{"compound": "Ge8Te7Se", "space_group": "R3m", "method": "HSE06", "least vertical distance from the electrons' band to the next, near its edge, in HSE06, up to 5 eV [eV]": 0.12}
{"compound": "calcium-ferrite-type CaGa2O4", "method": "HSE06", "least vertical distance from the electrons' band to the next, near its edge, in HSE06, up to 5 eV [eV]": 1.36}
{"compound": "Mg2CdSe3", "space_group": "Cc", "method": "HSE06", "least vertical distance from the electrons' band to the next, near its edge, in HSE06, up to 5 eV [eV]": 1.47}
{"compound": "3C-GaP", "method": "HSE06", "least vertical distance from the electrons' band to the next, near its edge, in HSE06, up to 5 eV [eV]": 0.29}